Calculated properties

Q: What does ωB97M(2)//PBE0-D3(BJ) give for the gas-phase reaction CH2NH → HCN + H2 (remark: not checked against measurements)?
A: The 298 K enthalpy of reaction is 42.7 kJ mol⁻¹.

Task: estimate the HSE06 result for the vacancy-H pair (V_Al–H_i) in aluminum nitride (charge +1, spin 3/2, about Cs symmetry, nucleus: Al with 4 N at 1.87 to 1.90 Å, 1.9 Å from the atom with the most spin, mean of 2 alike) (remark: a state with opposed spins is lower; the ground state is unsure).
Answer: ²⁷Al quadrupolar coupling constant 5.09 MHz, η_EFG 0.09, local spin population from Voronoi analysis 0.002 electrons, s-projected spin magnetization within the atom's PAW sphere -0.003 electrons, Np↑ − Np↓ in the atom's PAW sphere -0.005 electrons and d-orbital spin population in the atom's PAW sphere 0.004 electrons

Q: What does HSE06-D3(BJ)//r2SCAN+rVV10 with a CCSD(T) cluster correction give for the reaction F* + H* → HF(g) (recombinative desorption) at two bonded surface atoms (Si-F and Ge-H) on (110)-oriented Si with an otherwise H-saturated surface (A_cell = 1.25 nm²) (remark: not checked against measurements)?
A: The reaction energy ΔE with the products at infinite separation is 2.85 eV, the reaction energy (to the adsorbed products, before desorption) is 2.68 eV and the energy required to desorb the gaseous product is 0.17 eV.

Q: What does transition-state theory on r2SCAN+rVV10 give for the reaction O-H* + MoCl5 → O-MoCl4* + HCl at a full inhibitor layer of trimethoxy(propyl)silane (bound by Si(nPr)(OMe)3 + H* → SiC5H13O2* + CH4O; 2.3 per nm²) on hydroxylated ZrO2(-111) in the monoclinic phase, with 4.5 bridging OH/nm² (surface cell area 1.33 nm², p = 10 Pa) (remark: not checked against measurements; a higher saddle may lie on the way; from a constrained structure, not a true saddle; with estimated vibrations)?
A: The lg(A/s⁻¹) for the forward reaction of the adsorbed reactant, T = 400 °C is 12.4 and the decadic logarithm of the rate coefficient in s⁻¹ for reaction out of the adsorbed state at 400 °C is -8.6.

Q: What does r2SCAN give for amorphous Mo2C with one Mo atom replaced by Al (avg. over sites) (remark: not checked against measurements; a learned potential made the glass; sites were chosen for an easy hop of the host's atom)?
A: The defect-pair binding energy with a neighbouring V_Mo (positive: attractive, negative: repulsive) is 0.21 eV, the vacancy exchange barrier with a neighboring Mo vacancy is 0.41 eV and the activation energy offset from molybdenum self-diffusion by vacancy hopping (migration energy difference minus vacancy binding energy) is -0.93 eV.

Q: What does r2SCAN ΔSCF give for the nearest metal to an H on metal at interstitial H (charge -1) in amorphous InGaZnO4 of low density (5.53 g/cm³) (remark: not checked against measurements; a learned potential made the glass; without the cell's charged background, about 0.2 eV higher per unit of positive charge; some sites include a lasting rearrangement of the glass; most sites probably have a lower form)?
A: The Zn 2p XPS binding-energy shift from the element's average in the defect-free film (lowest of 15 sites occupied by Zn) is -0.50 eV, the ΔBE(Zn 2p) relative to the Zn mean in the defect-free film (max of 15 Zn sites) is 0.53 eV, the ΔBE(Zn 2p) vs. the defect-free film's Zn mean, avg. of the 8 sites bonded to 3 O + 1 H is -0.12 eV and the ΔBE(Zn 2p) vs. the defect-free film's Zn mean, avg. of the 6 sites bonded to 4 O + 1 H is 0.08 eV.

Q: What does HSE06 ΔSCF on r2SCAN+rVV10 geometries give for a Cl atom (bonded to Mo; one of 2 alike) of intact adsorbed MoOCl4 on clean (0001) face of Al2O3 in the alpha phase (adsorbed at an areal density of 0.73/nm²) (remark: not checked against measurements; partly dissociated, with a bond stretched by over 18%; a bond of the surface opens; less sure, as electrons probably drifted into a level that the hole pulls down; a charge-transfer final state, so the main line may lie higher)?
A: The Cl 2p3/2 XPS chemical shift referenced to the Cl atom bonded to Mo in the free MoOCl4 molecule is -1.45 eV.

Q: What does HSE06 (relaxed in HSE06) give for an O vacancy in amorphous In-Ga oxide (In:Ga = 1:2) (180-atom sample no. 2, Fermi level at the conduction band minimum, against ½O2) (remark: a learned potential made the glass; not checked against measurements; corrected for the glass's own relaxation)?
A: The sum of the lowest formation energy and the long-range migration barrier, charge +2 is 4.15 eV.